formula  space group  system  experimental value  theory  remark  result
In2ScAlAs4  P3m1, No. 156  (11-20) face, 6.3 Å slab  -  DFT-PBEsol  -  electron affinity 4.1 eV
TaMoSe4  Pmmn  -  -  optB88-vdW  doubtful: it includes the strain energy of another functional's geometry  formation energy -0.7 eV/atom
CsMo3Se3  P63/m, No. 176  P dopant on a Se site (P_Se), substitution level 1/12  -  DFT-PBEsol  -  lattice constant a 9.483 Å; lattice constant c 4.469 Å; mean distance from the doped site to its 4 nearest neighbours 2.517 Å; change in volume per atom -0.380 %
rock-salt titanium(IV) carbide  Fm-3m, No. 225  B dopant on a C site (B_C), substitution level 1/16  -  DFT-r2SCAN  -  density of states within about 0.4 eV of the Fermi level 0.156 states/eV per atom
InAl2N3  Cm  neutral In vacancy (site 1 of 2), 36-atom cell  -  DFT-PBE  doubtful  largest spin moment on one atom 0.449 μB
iridium ditelluride (IrTe2)  C2/m, No. 12  (0 0 1) face, 8.8 Å slab  -  DFT-r2SCAN  doubtful: it includes the strain energy of another functional's geometry  surface energy 0.8 J/m2
Zr3CN2  P-3m1, No. 164  (10-10) face, 8.5 Å slab  -  DFT (LDA)  doubtful: it includes the strain energy of another functional's geometry  surface energy 3.3 J/m2
ZrCuSi2  P4/nmm, No. 129  neutral Si vacancy defect (Vac_Si) (4-fold site), 32-atom supercell, -1% in-plane biaxial strain, (001)-oriented in the ordered crystal's frame, pure-element reservoirs  -  PET-OMAD-S (machine-learned potential)  -  formation energy 2.2 eV
θ-CuGa2  -  -  -  DFT-PBEsol  -  formation energy -0.1 eV/atom
rubidium aluminate (RbAlO2)  Pna21, No. 33  (0 1 0) face, 11.9 Å slab  -  DFT-r2SCAN  -  ionization energy 4.8 eV
ScGaAlInO6  R3, No. 146  -  -  RPBE  -  computed band gap 3.6 eV
NbMoSe3Te  P3m1, No. 156  neutral antisite Mo on the Se sublattice (Mo_Se) (site 2 of 3), 24-atom supercell, +0.8% in-plane biaxial strain, (0001)-oriented in the ordered crystal's frame, pure-element reservoirs  -  PET-MAD-S 1.6 (machine-learned potential)  doubtful: it includes the strain energy of another functional's geometry  formation energy 4.3 eV
Mg3Zn2O5  C2/m  (100) surface, 13.0 Å film  -  DFT-PBEsol  -  mean distance to the nearest neighbour 2.016 Å; distance between the film's outermost nuclei 12.06 Å; shortest distance between two atoms 1.865 Å
rhombohedral ferric fluoride  R-3c, No. 167  ε_biaxial = +1.5%, strain plane (0001)  unstrained FeF3 (rhombohedral, R-3c): ordered moment 4.45 μB (for Fe, neutron diffraction)  DFT-r2SCAN  -  largest spin moment on one atom 4.007 μB
epsilon-indium(II) selenide  P-6m2, No. 187  nanosheet, 2L  -  HSE06@PBE  -  ionization energy 6.0 eV
IrNiSi2  Pmc21, No. 26  -  -  DFT-PBE  -  density of states within about 0.2 eV of the Fermi level 0.338 states/eV per atom; shear modulus (Hill average) 76.81 GPa; Young's modulus (Hill average) 202.5 GPa